| crystal | symmetry | case | functional | remark | result |
|---|---|---|---|---|---|
| Pd_Si defect 0.6 Å beneath the Co/Si-terminated (100) surface of CoSi | - | - | BEEF-vdW on rescaled rev-vdW-DF2 geometries | the same calculation in rev-vdW-DF2 missed its lab check on pure metals | segregation energy relative to the equivalent site 4.4 Å below the surface (negative if this site is favored) -0.66 eV |
| shorted FeCAP made of (001)-oriented Pca21 ZrO₂ and W(110) electrodes | - | 8 cation planes thick, bcc W strained to fit the film, abrupt single-domain model, polarization counted from cubic fluorite, with 1/2 O added for each outermost cation at its top interface, polarized away from the top interface | RPBE on r2SCAN+rVV10 geometries | not checked against measurements | Ez in the film (+z along the out-of-plane polarization) 2.2 MV/cm |
| N on O's site in amorphous Ga-Zn oxide (Ga:Zn = 5:1) | - | at an O site originally bonded to Ga at 1.81 Å, Ga at 1.92 Å, Zn at 2.02 Å | DD-PBE0 | a learned potential made the glass; not checked against measurements, and a related check on crystals missed; one site in one model | (+1/-1) level's depth below the conduction band minimum 2.11 eV; (+1/-1) level relative to the valence band maximum 2.60 eV |
| first transition state in the aqueous cleavage of the Si-O bond of Si(CH3)2(OH)-OSiH3 (a cluster model of a low-k organosilicate) by HF with HCl | - | 3 further explicit waters, etchant at 1 mol/L, its parts already together, associative path; at this point: Si-F forms and H transfer | B3LYP-D4/C-PCM | - | r(Si–O_leaving) 1.649 angstrom; imaginary frequency (absolute value) 244 1/cm; r(Si–F, forming) 2.181 angstrom; angle of the bond being formed to the leaving-group bond 82 deg |
| 4H-SiC | - | Mo interstitial, 4H polytype, charge +1, spin 1/2, about C3v symmetry, nucleus: Si with 4 C at 1.78 to 2.06 Å and 1 Mo at 2.19 Å, 2.19 Å from the atom with the most spin, mean of 3 alike | DD-PBE0 on HSE06 geometries | the isotropic part lacks core polarization | A_iso(²⁹Si) 12.9 MHz; anisotropic HF interaction constant b for ²⁹Si (defined by A∥ = a + 2b) -1.45 MHz |
| CH₃CH₂CH₂* → CH₃CHCH₂* + H* on Pt(111) | - | - | RPBE//rev-vdW-DF2 | - | forward activation barrier from the adsorbed reactant 0.78 eV |
| In-Ga-Zn oxide (amorphous, 10:1:1 metal atomic ratio) | - | Ga atom (neighbours O at 1.91, 1.92, 1.99, 2.00 and 2.02 Å; nearest metal In at 3.01 Å), defect-free, quenched sample 6 | r2SCAN | not checked against measurements; a learned potential made the glass | Ga 1s XPS binding energy shift (initial-state approximation) referenced to the mean of all Ga sites in the defect-free film 0.04 eV |
| CdF₂ in its bulk form | Fm-3m | etch reaction CdF2(s) + TMEDA(g) → CdF2(TMEDA)(g) (TMEDA = tetramethylethylenediamine) | ωB97M-V//r2SCAN+rVV10 | only r2SCAN+rVV10 has a lab check's verdict | overall energy of reaction per atom etched 1.58 eV |